First-principles data

| formula | case | functional | remark | defect relaxation volume in charge state +1 at E$_{F}$ = E$_{VBM}$ [Å3] | relaxation volume ΔV$_{rel}$ of the +1 charge state, Fermi energy at the conduction band edge [Å3] | formation energy shift per percent of tensile biaxial (001) strain, q = +1, at E$_{F}$ = E$_{V}$ [meV/%] | ∂E$_{form}$/∂ε for [100] uniaxial loading with free lateral relaxation, tensile strain positive, charge +1, Fermi energy at the VBM [meV/%] |
|---|---|---|---|---|---|---|---|
| zincite (ZnO) | Ru at the Zn position ($\mathrm{Ru_{Zn}}$), ground-state structure at each charge state q | DD-r2SCAN | not checked against measurements | 8.1 | 10.6 | -96 | -26 |